First-principles data

An added F atom (bonded to 1 Ga at 1.92 Å and 1 In at 2.24 Å with an angle of 125°; 1.6 Å into the amorphous InGaZnO4 from the interface) at an O vacancy with added 2 F (charge 0; 2.9 Å into the amorphous InGaZnO4 from the interface) in a stack of atomistic model 2 of the all-amorphous SiO2-on-InGaZnO4 stack was studied in PBEsol ΔSCF on HSE06 geometries (remark: atoms' shifts narrowly missed their lab check; one small model of the interface; includes a wider rearrangement of the stack), where its F 1s photoelectron binding energy E_b (from the a-InGaZnO4 valence-band top, scale anchored to one experimental line) equals 683.67 eV.

Within ωB97M-V//ωB97X-D3(BJ), gaseous Ni(EtCp)H (name: (ethylcyclopentadienyl)hydridonickel) (remark: not checked against measurements; the double hybrid and the other functionals disagree) is found to have a VEA of 1.02 eV and an AEA of 1.25 eV.

Within PBE0-D3(BJ)//ωB97X-D3(BJ), the gas-phase DEA reaction CF3NO + e⁻ → CF2NO + F⁻ (parent molecule: trifluoronitrosomethane) (remark: not checked against measurements) is found to have a thermochemical onset at 0 K of 0.74 eV.

CCCHCO adsorbed on W(110) was studied in RPBE//rev-vdW-DF2 (remark: the same calculation in rev-vdW-DF2 missed its lab check), where its ΔE_f (vs. CH4(g), H2O(g), H2(g)) equals 4.61 eV.

Within r²SCAN, wurtzite GaN doped with 33.3% Y on the cation sites ((0001) film, -3% biaxial strain, one Ga32Y16N48 SQS, single-domain) (remark: not checked against measurements) is found to have an elastic constant C11 of 237 GPa, an elastic constant C12 of 129 GPa, an elastic constant C13 of 123 GPa, an elastic constant C33 of 263 GPa and an elastic constant C44 of 41 GPa.

Within r²SCAN, a N-on-O substitution (NO) in low quartz (SiO2) (C1 geometry, q = 0) is found to have an interatomic distance d_N–Si from the defect N, averaged over 2 adjacent Si atoms of 1.704 Å and a total spin magnetic moment of 1 Bohr magnetons.

the transition state of the gas-phase ligand exchange WF6 + TiCl4 → WClF5 + TiCl3F (singlet path, step 1 of 2) was studied in ωB97X-D3(BJ), where its r_Ti–F (bond formed during the reaction) equals 2.28 Å and its Mayer bond index of the Ti-F bond that the reaction creates equals 0.18.

The initial uptake of tetrakis(dimethylamido)hafnium after the inhibitor bis(dimethylamino)dimethylsilane (100 Pa; a layer with a one-molecule gap in each cell wherever it stays) on TiN(111), with a full layer of O in the places of the next N, and H on one O in three versus amorphous HfO2 with 6.7 OH per nm² (precursor at 10 Pa) was studied in transition-state theory on optB88-vdW//r2SCAN+rVV10 (no better than guessing on published processes) (remark: r2SCAN+rVV10 missed its lab check on sticking probabilities; first steps on ideal surfaces, not a film's selectivity; one patch of a glass that a learned potential made; this approach missed its lab check on selectivity; uptake on HfO2 may be too high; uptake on oxidised TiN is rough), where its log10 of the uptake rate on oxidised TiN over that on HfO2 at 150 °C equals 0.0, its log10 of the uptake rate on oxidised TiN over that on HfO2 at 250 °C equals 0.0 and its log10 of the uptake rate on oxidised TiN over that on HfO2 at 350 °C equals 0.0.

Within rev-vdW-DF2 on r2SCAN+rVV10 geometries, the reaction Hf-O + HCl → Hf-Cl + H-O of one molecule with one Hf-O bond in amorphous phase of HfO2 (lowest obtained in a survey of bonds of the same type) (remark: the same calculation in r2SCAN+rVV10 missed its lab check on reaction energies; a learned potential made the glass; the search is unsure in glasses with a metal; the attacked bond doesn't fully break) is found to have an energy of reaction from the separated gas molecule and glass, negative when energetically favored of -0.41 eV.

Within CCSD(T)//ωB97X-D3(BJ), gaseous Ga(NMe2) (name: (dimethylamido)gallium) is found to have a first vertical ionization energy of 8.05 eV.

Within HSE06, tetragonal (P42/nmc) HfO2 with Ta on 6.25% of the cation sites and N on 3.12% of the anion sites (stress-free, one quasi-random Hf30Ta2O62N2 cell) (remark: not checked against measurements; the tetragonal cell is distorted, and is tetragonal only on average) is found to have a calculated bandgap (counting any defect levels) of 5.5 eV.

Within transition-state theory on rev-vdW-DF2//r2SCAN+rVV10, the etch step (*Si)3SiF + H2O(g) → (*Si)3Si(OH) + HF(g) (H2O replacing F) on F/Si(111) at a coverage of one F on every top-layer Si atom (1.15 nm² supercell) (remark: r2SCAN+rVV10 missed its lab check on barriers) is found to have a decadic logarithm of the barrier-crossing frequency per vacant site in s⁻¹ from the gas at 1 Torr and 25 °C of -7.6, a decadic logarithm of the barrier-crossing frequency per vacant site in s⁻¹ from the gas at 1 Torr and 250 °C of -3.5, a decadic logarithm of the barrier-crossing frequency per vacant site in s⁻¹ from the gas at 1 Torr and 600 °C of -1.2, a log base 10 of the per-second reaction rate constant of the adsorbed species at 25 °C of -0.7 and a log base 10 of the per-second reaction rate constant of the adsorbed species at 250 °C of 4.4.